Task: estimate the HISS result for the (010) ordered LiBr0.5I0.5 surface in Cm, no. 8 (6.5-Å-thick slab).
Answer: electron affinity 1.67 eV

Q: What does HSE12s give for the (001) surface of YP5 in P21/m (15.5 Å film)?
A: The calculated VBM–CBM gap is 0.00 eV.

Task: estimate the r2SCAN result for Fe substituting for Se (site 2 of 2) in beta-SeO2 in Pmc21 (1 in 8).
Answer: total spin magnetic moment of the cell 4 μB and maximum spin magnetic moment on a single atom 2.935 μB

Task: estimate the r2SCAN result for Ga2Mg5Bi in I4/mmm, no. 139.
Answer: heat of formation -0.06 eV per atom

Q: What does PBEsol give for Al4HfZr2C6 in R-3m, no. 166?
A: The elastic stiffness constant C33 is 390.5 GPa, the elastic stiffness constant C44 is 133.0 GPa, the Voigt-Reuss-Hill Poisson ratio ν_VRH is 0.222, the longitudinal sound speed in the polycrystalline material is 8.134 km/s, the polycrystalline shear wave velocity is 4.863 km/s and the ΘD (elastic) is 701.2 K.

Q: What does r2SCAN+rVV10 give for a neutral S interstitial (S_{i}) in Y5S7 in C2/m, no. 12 (36-atom cell, S-rich growth conditions)?
A: The formation energy is -0.81 eV.

Q: What does r2SCAN give for ordered In0.75Ga0.25As in Cm, no. 8?
A: The lattice constant a is 7.351 angstrom, the unit-cell parameter b is 4.244 angstrom and the c-axis length is 27.88 angstrom.

Q: What does rVV10 give for a neutral vacant S site (VS) (site 2 of 5) in HfSn3S5Se3 in Pm, no. 6 (36-atom simulation cell, with respect to the elemental phases)?
A: The formation energy is 2.27 eV.

Task: estimate the r2SCAN-L result for YRh6Si4 in P-6m2.
Answer: average DOS within approximately ±0.4 eV of the Fermi level 0.377 states/eV per atom

Task: estimate the r2SCAN result for a Ge-for-Si substitution (GeSi) (site 1 of 2) in MoSi7C8 in I-4m2, no. 119 (1 of 14 replaced).
Answer: lattice constant a 6.279 angstrom, c-axis length 8.874 angstrom, ⟨dNN⟩ (dopant site, 4-fold coordination) 1.973 angstrom and relative variation of the volume per atom 0.901 %

Task: estimate the HSE06 result for Ag substituting for Sr in Sr2SnO4 in Cmce (1 in 8) (remark: doubtful: it includes the strain energy of another functional's geometry).
Answer: substitution energy E_sub 7.00 eV

Q: What does GAM give for a Sb-for-S substitution (SbS) (site 2 of 2) in 3R-MoS2 (1 of 32 replaced) (remark: doubtful: it includes the strain energy of another functional's geometry)?
A: The substitution energy E_sub is 2.06 eV.

Q: What does EAM (force field) give for the (100) Ta3Mo surface in C2/m, no. 12 (9.2-Å-thick slab)?
A: The surface energy σ is 2.08 J m⁻².

Q: What does vdW-DF-C09 give for ordered Mg0.2Cd0.6Hg0.2O in Cm, no. 8?
A: The average DOS within approximately ±0.4 eV of the Fermi level is 0.141 states/eV per atom.

Task: estimate the GW (G0W0@r2SCAN) result for SbIn3S6 in P21/m (remark: doubtful: the step to a band edge, which was taken from another method's bands, may not hold here).
Answer: calculated VBM–CBM gap 2.38 eV

Task: estimate the PBEsol result for SnPtTe4 in P2/m, no. 10.
Answer: ρ 8.470 g cm⁻³, mean nearest-neighbor separation 2.762 angstrom, mean nearest-neighbour (NN) distance of platinum for a coordination number of 6 2.722 angstrom and mean nearest-neighbour (NN) distance of tin for a coordination number of 6 2.980 angstrom